Simulation summary

trigonal PbNb2S6 [P-31m], on the lattice of PbRu2S6 by PBEsol+DMFT -> largest lasting moment of a d shell in the paramagnet 0.209 μB, largest instantaneous moment of a d shell 1.680 μB, mass enhancement of the quasiparticles 1.152
NaCaP [F-43m] by DFT-LDA -> shear modulus (Hill average) 26.24 GPa, Young's modulus (Hill average) 65.52 GPa, elastic constant C11 83.92 GPa, elastic constant C12 23.12 GPa, elastic constant C44 23.78 GPa
tetragonal SrAu2GaAl [I-4m2] by HSE06 hybrid DFT (remark: doubtful: it includes the strain energy of another functional's geometry) -> formation energy -0.60 eV/atom
cubic potassium hexachlorostannate [Fm-3m], -2.25% uniaxial strain along [110], other dimensions held by DFT (PBEsol) -> calculated band gap 2.26 eV
tetragonal Hf2Ni2Au [P4/mbm] by HSE06 hybrid DFT -> density of states within about 0.2 eV of the Fermi level 0.359 states/eV per atom
orthorhombic AuLi2 [Immm] by HSE06 hybrid DFT -> calculated band gap 0.00 eV
C10H10F6BrN2P [C2/m] by MVS -> calculated smallest direct gap 4.735 eV
CoNi3SiGe [P3m1], at 9 GPa by MACE-MPA-0 (machine-learned potential) -> volume 10.8 Å³/atom
rhombohedral Ni3PO7 [R3m] by r2SCAN meta-GGA (remark: not the ground state; doubtful) -> density of states within about 0.4 eV of the Fermi level 0.556 states/eV per atom
triclinic C10H10FeN4O10 [P-1], at 1.5 GPa by rev-vdW-DF2+SOC -> magnetic moment 0.11 μB/atom
SmRhP [I41md] by HSE06 hybrid DFT -> magnetic moment 1.71 μB/atom
orthorhombic RbScGaF7 [Amm2] by DFT (PBEsol) -> calculated smallest direct gap 4.837 eV
tetragonal RuFe2ZnC [P4/mmm], at 5 GPa by LDA+SOC -> density of states within about 0.2 eV of the Fermi level 0.876 states/eV per atom, largest spin moment on one atom 1.502 μB, largest orbital moment on one atom, in size 0.041 μB
monoclinic Al3P2As [C2/m], Immm order by GFN1-xTB (tight binding) -> volume 16.9 Å³/atom
monoclinic ruthenium(III) iodide (RuI3) [C2/m] by rVV10 -> volume 33.2 Å³/atom
rhombohedral ordered CdS0.5Te0.5 [R3m], R3m order with 12% unlike pairs by r2SCAN meta-GGA -> formation energy -0.63 eV/atom